NiSi$_{2}$ [Fm-3m], isolated 0.62 nm thick (111) slab, atomic layers: 6, termination: Si on Ni (both surfaces), as-cut outer layer spacing: 0.78 Å, adsorbate: O (ordered, top surface), coverage: 8 atoms/nm² | RPBE on rescaled r²SCAN geometries (remark: this method missed its lab check on elements' work functions) | average work function of the top and bottom surfaces 5.30 eV
gas-phase reaction Bi(NEtMe)3 → BiH(NEtMe)2 + MeN=CHMe | transition-state theory on ωB97M(2)//PBE0-D3(BJ) (remark: not checked against measurements) | lg(k∞/s⁻¹) at T = 200 °C -8.3 | lg(k∞/s⁻¹) at T = 300 °C -4.5 | lg(k∞/s⁻¹) at T = 400 °C -1.8
gaseous ICl3⁺, doublet, rearranged, cation of: iodine trichloride | ωB97X-D3(BJ) | charge on the I atom from Hirshfeld population analysis (HPA) 0.61 e | algebraically smallest Hirshfeld charge of an individual chlorine atom 0.11 e | highest q$_{Hirshfeld}$ among the Cl atoms 0.16 e | Hirshfeld spin on I 0.71 | min. Hirshfeld spin on one Cl atom 0.00 | highest Hirshfeld atomic spin density on any Cl atom 0.26
2H-MoSe$_{2}$, point defect C$_{Mo}$, dopant-favourable growth limit, (Δμ_C, Δμ_Mo) = (0, -2.27) eV with respect to the elements | r²SCAN+rVV10 with HSE06 band edges (remark: not checked against measurements) | defect formation energy at the valence band maximum (q = +1) 4.96 eV | defect formation energy at the valence band maximum (q = 0) 5.21 eV | defect formation energy at the valence band maximum (q = -1) 5.70 eV | defect formation energy at the valence band maximum (q = -2) 6.82 eV | energy of defect formation with the Fermi level at the gap centre 5.00 eV
gaseous AsHF2, name: difluoroarsine | ωB97M-V//ωB97X-D3(BJ) | As 4p weight in the hole orbital created by vertical ionization 40 % | F 2p weight in the hole orbital created by vertical ionization 24 % | H 1s weight in the hole orbital created by vertical ionization 17 % | As 4s weight in the hole orbital created by vertical ionization 16 % | RMS radius of the orbital vacated by vertical ionization 1.6 Å
gaseous MoCl4(NMe3), name: tetrachloro(trimethylamine)molybdenum | ωB97M-V//ωB97X-D3(BJ) (remark: not checked against measurements) | EA_ad 2.70 eV
elementary step *O$_{2}$ → 2 *O on Ir(111) in the presence of 1.2 adsorbed EtCp per nm², simulation cell of 1.61 nm² in the surface plane | r²SCAN+rVV10//rev-vdW-DF2 (remark: the same calculation in rev-vdW-DF2 missed its lab check on clean surfaces' barriers; the clean surface's cell may differ in width) | TS energy shift, covered minus clean surface, gas-referenced 0.00 eV
elementary step H$_{2}$* → 2H* on Ru(0001) in the presence of 9.8 CO* per nm², simulation cell of 1.02 nm² in the surface plane | r²SCAN+rVV10//rev-vdW-DF2 (remark: the same calculation in rev-vdW-DF2 missed its lab check on clean surfaces' barriers) | barrier height from the adsorbed reactant to the transition state 0.06 eV | reverse barrier referenced to the products adsorbed separately 0.72 eV | apparent activation energy relative to the gas-phase reactant -0.43 eV | TS energy shift, covered minus clean surface, gas-referenced 0.24 eV
HfO$_{2}$(001) (monoclinic, clean surface), ordered monolayer of the thiol C10H5F17S (R-SH → RS* + H*, R = 1H,1H,2H,2H-perfluorodecyl, H* on a surface anion), 3.79 molecules/nm², 1 per cell | optB88-vdW on rev-vdW-DF2 geometries (remark: this kind of calculation missed its lab check; such changes were mostly too negative) | work function shift ΔΦ on coating (vacuum-level step, excluding band bending) 0.37 eV
amorphous In-Zn-O with In:Zn = 1:5, Zn atom (bonded to 4 O at 1.89 to 2.31 Å), melt-quench model no. 2, without defects | HSE06 on r²SCAN geometries (remark: such values missed their lab check; a learned potential made the glass; the sign means little, as η is near 1) | ⁶⁷Zn C_Q 36.4 MHz
gas-phase dissociative electron attachment e⁻ + BMe2(OMe) → BMe(OMe) + CH3⁻ | PBE0-D3(BJ)//ωB97X-D3(BJ) (remark: not checked against measurements) | 0 K thermochemical threshold energy 4.31 eV
free pair of neutral aluminum and krypton atoms, lowest-lying electronic state obtained | scalar-relativistic r²SCAN | HOMO level at 0.2 Å separation -4.32 eV | HOMO level at 0.25 Å separation -4.27 eV | HOMO level at 0.3 Å separation -3.76 eV | HOMO level at 0.35 Å separation -4.15 eV | HOMO level at 0.4 Å separation -3.33 eV | HOMO level at 0.45 Å separation -2.70 eV
IrAl [Pm-3m], slip by [001] on (110) | PBEsol on r²SCAN geometries (remark: not checked against measurements; the true top may lie between two points) | γ$_{usf}$, relaxed parallel as well as perpendicular to the slip plane 778 mJ/m²
Al-doped wurtzite Ga$_{0.75}$Sc$_{0.25}$N with Al on 25% of cation sites, σ = 0, single SQS configuration, Ga$_{24}$Sc$_{12}$Al$_{12}$N$_{48}$ | DFT (LDA) (remark: not checked against measurements) | ε$_{11}$^S (static, ⊥ c) 10.23 | c-axis static dielectric constant, strain-clamped 12.78
zinc blende Ga0.75Sc0.25N with B on 12.5% of the cation sites, stress-free, one quasi-random Ga30Sc12B6N48 cell | HSE06 on r²SCAN+rVV10 geometries (remark: not checked against measurements) | relative energy with respect to the wurtzite phase 46.8 meV per formula unit
OH⁻ formation from gaseous CO(OH)$_{2}$ by electron-induced ion-pair dissociation, leaving HOCO⁺, parent molecule: carbonic acid | PBE0-D3(BJ)//ωB97X-D3(BJ) (remark: not checked against measurements) | 0 K thermochemical threshold energy 11.25 eV
WO$_{3}$ [P2$_{1}$/c], point defect Gd$_{W}$ | DFT-HSE06 (remark: this charge state isn't settled) | distance between Gd and its nearest neighbor O in the -1 charge state 2.14 Å | off-center distance of the Gd dopant, charge state -1 0.22 Å | distance between Gd and its nearest neighbor O in the -3 charge state 2.15 Å | off-center distance of the Gd dopant, charge state -3 0.10 Å
bare TiC(100) slab, reaction SiMe3(NMe2) → C5H14NSi* + H* (by C-H scission; SiMe3(NMe2) = (dimethylamino)trimethylsilane), lateral cell area: 1.21 nm² | RPBE//r²SCAN+rVV10 (remark: not checked against measurements) | reaction energy before product desorption, relative to the separated reactants 1.72 eV
amorphous SiO$_{2}$ bearing 4.1 OH groups per square nanometer, N atom (in C2H8N, which has no bond to the surface; bonded to 2 H and 2 C; donating 2 H bonds to O) of reacted HNMe2 (turned into C2H8N (with H from the slab, with no bond to the surface)), 0.69 nm⁻² coverage | PBEsol ΔSCF on r²SCAN+rVV10 geometries (remark: not checked against measurements; one small patch, and a learned potential made the glass; the surface is metastable, as it has a lower form; other products may be lower) | core-level N 1s binding-energy shift (relative to N bonded to H and 2 C in gaseous HNMe2) 1.98 eV
D0a Ni$_{3}$Mo, (110)-oriented top face, current lying in the (110) plane and normal to [001], single-crystalline, specularity p = 0, a axis shorter than b | r²SCAN + a Boltzmann size-effect model (remark: not checked against measurements; its bulk resistivity comes from a calculation that missed its lab check) | resistivity of a 5 nm wide square wire at 295 K 40.7 μΩ·cm | resistivity of a 10 nm wide square wire at 295 K 32.7 μΩ·cm | resistivity of a 20 nm wide square wire at 295 K 28.4 μΩ·cm
(Er, H) co-doped rutile TiO$_{2}$ (1 Ti-site Er and 1 interstitial H in 8 f.u.), lowest in energy of the arrangements tried, relaxed to σ$_{ij}$ = 0, P1 space group, indexed on the ideal rutile cell with a ≤ b | PBEsol on r²SCAN+rVV10 geometries (remark: not checked against measurements) | site-averaged aa component of the O Born effective charge tensor -2.79 e | average Born dynamical charge of O along b -2.83 e | average c-axis Born charge of oxygen -3.28 e | site-averaged aa component of the H Born effective charge tensor 0.85 e | average Born dynamical charge of H along b 0.46 e | average c-axis Born charge of hydrogen 0.36 e
InGaZnO$_{4}$ (amorphous), In atom (neighbours O at 2.06, 2.08, 2.16, 2.28 and 2.38 Å; H at 2.35 Å; nearest metal Zn at 3.18 Å; 2.35 Å from the defect) at interstitial H (charge 0; as H on metal; nearest metals Zn at 1.7 Å, Zn at 1.8 Å, In at 2.4 Å, Zn at 2.5 Å and In at 3.2 Å) | DFT-r2SCAN (remark: a learned potential made the glass; this form is never the stable one in HSE06) | s-like net spin within the atom's PAW radius -0.004 electrons | atomic p spin population (PAW sphere) -0.005 electrons | l = 2 spin population in the atom's PAW augmentation sphere 0.000 electrons
monoclinic (P21/c) Hf0.5Zr0.5O2 with Sc on 6.25% of the cation sites and Ta on 6.25% of the cation sites, stress-free, one quasi-random Hf14Zr14Sc2Ta2O64 cell | DFT-HSE06 (remark: not checked against measurements) | shortest cell edge in the pseudocubic setting 5.126 Å | b$_{pc}$ (a$_{pc}$ ≤ b$_{pc}$ ≤ c$_{pc}$) 5.171 Å | long-axis lattice parameter of the pseudocubic cell 5.301 Å
amorphous oxide with a metal composition of In:Ga:Zn = 5:1:6, Zn atom (bonded to 4 O; 2.82 Å from the defect) at interstitial H (charge +1; as a hydroxyl; nearest metals Zn at 2.6 Å, Ga at 2.7 Å, Zn at 2.8 Å, Zn at 2.8 Å and In at 2.9 Å) | DFT-r2SCAN (remark: not checked against measurements; a learned potential made the glass; without the cell's charged background, about 0.2 eV higher per unit of positive charge; with the core hole its sign may differ) | initial-state Zn 1s binding energy relative to the average for zinc in the defect-free film -0.52 eV | initial-state ΔBE(Zn 1s) vs. the same atom without the defect 0.15 eV
clean CoSi$_{2}$(111) surface with Si–Co–Si trilayer termination, C atom (in C2F3O; bonded to O and C, and to Co of the surface) of reacted CF3COOH (split into OH (on Co and Si) and C2F3O (on Co and Si)), 0.91 nm⁻² coverage | r²SCAN ΔSCF on r²SCAN+rVV10 geometries (remark: its lab check passed, but had no case like this; other products may be lower) | C 1s XPS peak position on a Fermi-referenced binding-energy scale calibrated with one measured line 285.01 eV
Mo(CO)6 adsorbed on NH2/NH3-terminated AlN(0001), 3 NH2 and 1 NH3 per 4 top Al atoms, associative (non-dissociative) adsorption at 1.00 nm⁻² | r²SCAN+rVV10 (remark: the slab has an unscreened polarization field) | adsorbate net charge from Bader analysis -0.03 e | ΔE$_{vac}$ on adsorption 0.22 eV
La-doped wurtzite Al$_{0.67}$Sc$_{0.33}$N with La on 16.7% of cation sites, (0001) film, +3% biaxial strain, Al$_{24}$Sc$_{16}$La$_{8}$N$_{48}$ SQS cell, homogeneous polarization switching via the h-BN-like structure | HSE06 on r²SCAN+rVV10 geometries | calculated bandgap (at the transition state) 2.0 eV
Rh [Fm-3m], P–vacancy complex, P coordinated by 12 Rh, vacancy formation energy included, P referenced to gas-phase P2 | r²SCAN+rVV10 on rescaled r²SCAN geometries (remark: not checked against measurements) | solution energy without ZPE correction -1.47 eV
the aqueous conversion of [Fe(C6H5O7)(OH)(H2O)2]⁻ (octahedral, sextet, ligand bound by 1 alcohol O and 2 carboxyl O, protonated at carboxyl O) to [Fe(C6H5O7)(OH)(H2O)2]⁻ (octahedral, sextet, ligand bound by 1 alcohol OH and 2 carboxyl O, protonated at coordinated alcohol O), ligand, in any protonation state: citrate | ωB97M-V/SMD//B3LYP-D4 with no outer waters (remark: not checked against measurements) | standard free energy change ΔG° at 25 °C 4.9 kJ/mol
TiZrPb$_{2}$O$_{6}$ [R3m], point defect H$_{i}$, Δμ$_{i}$ = 0 for all elements, relative to the elemental phases | r²SCAN with HSE06 band edges (remark: a lower state may be missing; not checked against measurements) | energy of defect formation with the Fermi level at the gap centre 0.01 eV | defect charge state q (E$_{F}$ at midgap) 1 e
3C-SiC [F-43m], vacancy of C next to a vacancy of Si, 3C polytype, charge -1, spin 1/2, about Cs symmetry, nucleus: Si with 4 C at 1.88 to 1.89 Å, 4.63 Å from the atom with the most spin, mean of 2 alike | DD-PBE0 on HSE06 geometries (remark: the isotropic part lacks core polarization) | isotropic part of the ²⁹Si hyperfine tensor -5.69 MHz | anisotropic ²⁹Si hyperfine constant b (A∥ = a + 2b) -1.13 MHz
polar orthorhombic (Pca21) HfO2 with Ga on 18.8% of the cation sites and compensating vacancies on 4.69% of the O sites, stress-free, one quasi-random Hf26Ga6O61 cell, lowest unconstrained path found for polarization reversal in 32 formula units | DFT-r2SCAN (remark: not checked against measurements) | polarization switching barrier 80.0 meV per formula unit